First-principles data

When YAlO3 (perovskite, Pnma) is measured, the density is 5.37 g/cm³ (single crystal).
Task: estimate the GGA-PBEsol result for YAlO3 (R-3c).
Answer: length of lattice vector a 5.256 Å, c-axis lattice parameter 12.60 Å, calculated density 5.418 g/cm3, average nearest-neighbor distance 1.956 Å and mean interatomic distance between yttrium and its 3 nearest neighbouring atoms 2.229 Å

Q: What does r²SCAN give for a (001) film of Cu2S (about 8 Å thick, with Li for the outermost Cu)?
A: The ionization potential (IP) is 3.11 eV.

Measurements on LaCuO3 (R-3c) find a = 5.499, c = 13.217 Å (trigonal).
Q: What does GGA-PBEsol give for rhombohedral LaCuO3?
A: The length of lattice vector a is 5.477 Å, the c-axis lattice parameter is 13.05 Å, the calculated density is 7.360 g/cm3, the average nearest-neighbor distance is 2.042 Å and the shortest interatomic contact is 1.941 Å.

Task: estimate the GGA-PBEsol result for HfNbCN (P4/mmm).
Answer: V/N 11.3 A^3/atom

Task: estimate the GGA-PBE result for neutral antisite In on the Al sublattice in InGaAlP3 (P3m1) (24-atom cell).
Answer: calculated largest eigenvalue gap in the neighborhood of the Fermi level 1.121 eV and calculated energy separation between the highest filled and lowest empty states 1.121 eV

Q: What does MACE-MPA-0+D3(BJ) (machine-learned potential) give for Na2LiSb (P6_3mc)?
A: The V/N is 23.5 A^3/atom.

Task: estimate the LDA result for Cl incorporated on the Br sublattice in VPBr (P6_3mc) (1 in 8).
Answer: total spin moment m_s of the cell 1.071 μ_B and maximum local spin moment 0.130 μ_B

Task: estimate the PET-MAD-S 1.6+D3(BJ) (machine-learned potential) result for the (11-20) surface of In2AlAsSb2 (P3m1) (9.0 Å film).
Answer: γ_surf 0.64 J/m^2